DFT-HSE06 run on Zn8S5Se2Te (space group P3m1) finished: calculated band gap = 1.2 eV
DFT-HSE06 run on KHBr2 (space group R-3m) finished: calculated smallest direct gap = 5.601 eV, shear modulus (Hill average) = 1.77 GPa, Young's modulus (Hill average) = 5.00 GPa, elastic constant C11 = 10.74 GPa, elastic constant C12 = 6.94 GPa, elastic constant C13 = 8.37 GPa
rev-vdW-DF2 run on Zr3S2Te2Se2 (space group P1), P1 order with 53% unlike pairs finished: volume = 26 Å³ per atom
mBJ run on Ag3AuO6 (space group P1) finished: calculated smallest direct gap = 1.396 eV
AM05 run on tetragonal diplatinum silicide finished: density of states within about 0.2 eV of the Fermi level = 0.252 states/eV per atom, mean Fermi velocity = 10.42 10⁵ m/s
DFT-HSE06 run on HfMoCo2Si4 (space group Pmmm) finished: bulk modulus = 185 GPa
r2SCAN+D3(BJ)-ATM run on HfZrPt12In2 (space group I4/mmm), +4.5% biaxial strain in the (110) plane finished: calculated band gap = 0.0 eV
DFT-r2SCAN run on Pb3Si3N8 (space group P-6) (remark: doubtful) finished: hole mass (harmonic mean over directions) = 1.489 m_e
r2SCAN+D3(BJ) run on Hf3Pt2S7Se3 (space group P3m1) finished: volume = 22 Å³ per atom
HSE06+D3(BJ) run on C23H11F5O2S2 (space group P-1), at 1.5 GPa (remark: doubtful: the cell isn't fully relaxed) finished: calculated band gap = 2.3 eV
B3PW91 run on Bi2Si3O9 (space group P6_3/m), +0.75% biaxial strain in the (10-10) plane finished: calculated band gap = 5.4 eV
DFT-PBEsol run on Y2GaAlN4 (space group C2/m) finished: shear modulus (Hill average) = 75.69 GPa, Young's modulus (Hill average) = 200.8 GPa, Poisson's ratio (Hill average) = 0.326, longitudinal speed of sound in a polycrystal = 7.025 km/s, transverse speed of sound in a polycrystal = 3.568 km/s
DFT-PBEsol run on InGaS2Se (space group Cm) finished: lowest optical phonon at the zone centre (negative if imaginary) = 28.13 cm⁻¹
CHGNet 0.3.0 (machine-learned potential) run on Pt5Cu7 (space group Cm), +3% biaxial strain in the (001) plane finished: volume = 14 Å³ per atom
PET-MAD-S 1.6 (machine-learned potential) run on rock-salt mercuric selenide (space group Fm-3m) finished: energy of formation = -0.1 eV per atom [experiment: HgSe (α, F-43m): formation enthalpy = -58 kJ/mol, or -0.301 eV/atom (298 K, average of high-temperature measurements, third law vapour pressure)]
DFT-r2SCAN run on Ag3POSe3 (space group Cm) finished: mean distance from the Ag site to its first shell of neighbours = 2.675 Å